Computed values

[G0W0 from r2SCAN] Sr2SmNbO6 (P21/c) (remark: 4f levels left out): G0W0-corrected r2SCAN minimum direct band gap = 5.41 eV, smallest vertical gap minus band gap by single-shot GW on r2SCAN orbitals = 0.08 eV
[DD-r2SCANH with spin-orbit coupling] Ag2TeS3 (Cc): computed band gap = 1.9 eV